LDA (VWN) predicts that NbVMo2 (space group F-43m) has a calculated band gap E<sub>g</sub> of 0.00 eV. RPA@r2SCAN predicts that ZnHfO<sub>3</sub> (space group R-3) has an enthalpy of formation of -2.85 eV atom⁻¹. r2SCAN+SOC predicts that BaMgAsF (space group P4/nmm) has a calculated lowest direct bandgap of 1.863 eV. evGW@r2SCAN gives NaMgBN2 (space group I-4m2) a calculated lowest direct bandgap of 5.569 eV. HSE06+BSE gives Hf<sub>2</sub>GeSiO<sub>8</sub> (space group Cmm2) (on the lattice of Hf2SnSiO8) a n at 589 nm including e–h interaction of 2.073. HSE predicts that Pb<sub>2</sub>NbO<sub>4</sub> (space group I4/mmm) has a density of electronic states g(E) within roughly 0.2 eV on either side of the Fermi level of 0.351 states/eV per atom. rVV10 gives LiS<sub>8</sub> (space group P-1) (at 3 GPa) an atomic volume of 19.6 Å³ per atom. HSEsol gives Cs2RbZn3H9 (space group R-3m) a calculated lowest direct bandgap of 1.840 eV. HSE predicts that CaGe<sub>2</sub>O<sub>5</sub> (space group P-1) (-2% biaxial strain in the (100) plane) (remark: without LO-TO splitting) has a maximum zone-center phonon frequency (no LO-TO splitting) of 922 cm⁻¹. r2SCAN+rVV10 gives CsBeAs (space group P6<sub>3</sub>/mmc) an enthalpy of formation of -0.49 eV atom⁻¹. GGA-PBEsol predicts that fergusonite lanthanum niobate has an enthalpy of formation of -3.21 eV atom⁻¹. GGA-PBEsol gives RhPdCuAl (space group F-43m) (+1% biaxial strain in the (111) plane) a density of electronic states g(E) within roughly 0.2 eV on either side of the Fermi level of 0.282 states/eV per atom, an average Fermi velocity of 6.205 10⁵ m/s, an E(ε) − E(0) of 3.098 meV atom⁻¹ and a ⟨σ<sub>∥</sub>⟩ (tension positive) of 3.726 GPa. MS2 gives MgYPdRh (space group F-43m) an enthalpy of formation of -0.68 eV atom⁻¹. evGW@r2SCAN predicts that K<sub>2</sub>TlGaSe<sub>6</sub> (space group Cm) has a calculated band gap E<sub>g</sub> of 0.83 eV. HISS+SOC gives Al<sub>3</sub>GaPSb<sub>3</sub> (space group Amm2) a calculated band gap E<sub>g</sub> of 0.52 eV. DFT-LDA gives Ba<sub>3</sub>InO (space group Pm-3m) an atomic volume of 30.8 Å³ per atom. r²SCAN predicts that ZnRuAs (space group P4/nmm) has an intrinsic resistivity at 300 K of 37.7 μΩ-cm. GGA-PBEsol gives BaPdO<sub>3</sub> (space group C2/m) an atomic volume of 14.6 Å³ per atom. HSE predicts that FrOsF<sub>6</sub> (space group R-3m) (remark: doubtful: two programs disagree under PBEsol) has a largest atomic spin magnetic moment of 1.728 Bohr magnetons. HSE predicts that Al3GaGeSb2Te (space group Cm) has an enthalpy of formation of -0.27 eV atom⁻¹. r²SCAN predicts that MgZnSSe (space group R3m) (-1.5% biaxial strain in the (10-10) plane) has a lowest optical phonon frequency at Γ (imaginary shown as negative) of 39.98 cm⁻¹, an average ε<sub>∞</sub> of 4.926 and a n<sub>∞</sub> (orientational average) of 2.220. PET-OMAD-S (machine-learned potential) predicts that Rh<sub>5</sub>Zn (space group Cmmm) has an atomic volume of 13.5 Å³ per atom. GGA-PBEsol predicts that Nb<sub>10</sub>SnPb (space group C2/m) (-2.25% uniaxial strain along [100]) (remark: without LO-TO splitting) has a maximum zone-center phonon frequency (no LO-TO splitting) of 256 cm⁻¹. HSE predicts that TiLi<sub>2</sub> (space group P6/mmm) has a calculated band gap E<sub>g</sub> of 0.00 eV. r²SCAN predicts that SrCaLa4In2N2 (space group I4/mmm) (+3.6% uniaxial strain along [110]) has a calculated band gap E<sub>g</sub> of 0.00 eV. HSE06+D3(BJ) predicts that TaWS<sub>3</sub>Te (space group P3m1) (+3% uniaxial strain along [1-100], other dimensions held) has a density of electronic states g(E) within roughly 0.2 eV on either side of the Fermi level of 0.341 states/eV per atom, an E(ε) − E(0) of 11.73 meV atom⁻¹ and an applied uniaxial stress (σ > 0 for tension) of 6.434 GPa. PET-OMAD-S (machine-learned potential) predicts that Zn<sub>4</sub>Cu<sub>4</sub>As<sub>3</sub>P (space group I4mm) (remark: without LO-TO splitting) has a maximum zone-center phonon frequency (no LO-TO splitting) of 317 cm⁻¹. SCAN gives Sc2GeS4 (space group R-3m) a calculated band gap E<sub>g</sub> of 0.00 eV. SevenNet-l3i5+D3(BJ) (machine-learned potential) predicts that Sr<sub>4</sub>BaS<sub>5</sub> (space group I4/mmm) has an enthalpy of formation of -2.27 eV atom⁻¹. r²SCAN gives YWO<sub>4</sub> (space group C2/c) an average distance from W to its 6 nearest neighbors of 2.003 angstrom. HSE gives BaSr3Zn4In4 (space group Pm) a density of electronic states g(E) within roughly 0.4 eV on either side of the Fermi level of 0.448 states/eV per atom. GGA-PBEsol gives MgRhNiIn (space group F-43m) (remark: without LO-TO splitting) a maximum zone-center phonon frequency (no LO-TO splitting) of 286 cm⁻¹.